Q: What does LDA on r2SCAN+rVV10 geometries give for a t-HfO₂ (101) slab in vacuum (P42/nmc, 6 cation layers) (indexed on a 3.6 × 3.6 × 5.2 Å cell, bare, doped with 1 N for O and 1 F for O per 45 Å² cell, dopants in the middle layers) (remark: not checked against measurements; the doped film is only metastable)?
A: The solution energy (taking up HF and NH3 and giving off H2O) is 1.976 eV per N and the magnitude of the change in the vacuum-level step ΔE_vac due to doping is 0.09 eV.